Simulation summary

Compound & Space group & Functional & Formation energy from the elements [eV atom⁻¹] \\
\hline
Mg3Zr2TiN6 & C2/m & BLYP & -1.39 \\
TiRhAg & C2/c & PET-OMat-S (machine-learned potential) & -0.33 \\